Simulation summary

Calculations on NaTl₂BiF₆ (C2/c) with hybrid DFT (HSE06) yield a calculated least direct gap of 5.20 eV. With DFT (PBE), we obtain for CrRuAs (P6̄2m) a density of 8.56 g/cm³, an energy above competing phases of 82 meV/atom, a cohesive energy of 4.72 eV/atom and a states at Fermi level of 0.64 per eV per atom. With r2SCAN+rVV10, we obtain for FeTa2Se6 (P-31m) a calculated band gap of 0.00 eV. With DFT (PBEsol), we obtain for Na₂LiSn (F4̄3m) a net moment of 0.00 μB per atom. Calculations on RhRu2Sb3S3 (Pc) with DFT (PBE) yield an energy of formation of -0.45 eV per atom. Calculations on Ag2NiO2 (C2/m) with DFT (PBE) yield a net moment of 0.00 μB per atom. With HSE06, on r2SCAN's cells, we obtain for Hg₂HfF₈ (I4̄2m) a slope of the HSE06 band gap with pressure of 20 meV per GPa and a HSE06 gap's slope with the logarithm of the volume of -2.00 eV. With r2SCAN+U+rVV10 fit to orders, we obtain for FeGeF8 (Pmn21) (transition: Néel) a mean-field Néel temperature by the fit to orders of 426 K, a Curie-Weiss temperature by the fit to orders of -423 K, a magnon bandwidth by the fit to orders of 55 meV and a magnon speed by the fit to orders of 30.6 km/s. Calculations on SmMnCoSi2 (I-4m2) with DFT (r2SCAN) yield a shear modulus of 88 GPa and a Young's modulus of 208 GPa. With DFT (r2SCAN), we obtain for Zr2CS (R-3m) an energy of formation of -1.48 eV per atom. Experimentally, LiI (Fm-3m) has a density of 4016 kg/m³ and a cohesive energy of 536.62 kJ/mol (298 K). Calculations on hexagonal LiI with r2SCAN+rVV10 yield a density of 3.46 g/cm³, an energy above competing phases of -937 meV/atom and a cohesive energy of 2.90 eV/atom. Calculations on LuHfNbO₆ (P1̄) with DFT (r2SCAN) yield a net moment of 0.00 μB per atom.